Simulation summary

LaRuAl4Ge2 [P4/mmm] was studied in r2SCAN, where its first-neighbor distance r(Ge–Ge) equals 2.47 angstrom, its closest Ru–Al contact distance equals 2.50 angstrom and its closest La–Ge contact distance equals 3.24 angstrom.